Computed values

According to r2SCAN+rVV10 with HSE06 band edges, cubic BaO (100) on top of CrVO4-type InVO4 (011) has a valence band offset of BaO with respect to InVO4 of 3.10 eV and a conduction band offset of BaO with respect to InVO4 of 1.68 eV.

At the r2SCAN+rVV10 with HSE06 band edges level, Fm-3m SrCl2(110) on I-42d ZnSiAs2(110) shows a valence band offset of SrCl2 with respect to ZnSiAs2 of -3.40 eV and a conduction band offset of SrCl2 with respect to ZnSiAs2 of 1.56 eV.

At the r2SCAN+rVV10 with HSE06 band edges level, tetragonal CdSiAs2 (110) on top of cubic Si (111) shows a valence band offset of CdSiAs2 with respect to Si of -0.437 eV and a conduction band offset of CdSiAs2 with respect to Si of -0.0990 eV.

At the r2SCAN+rVV10 with HSE06 band edges level, monoclinic Ag2SiS3 (10-1) on top of zircon-type ZrSiO4 (100) shows a valence band offset of Ag2SiS3 with respect to ZrSiO4 of 3.53 eV and a conduction band offset of Ag2SiS3 with respect to ZrSiO4 of -0.456 eV.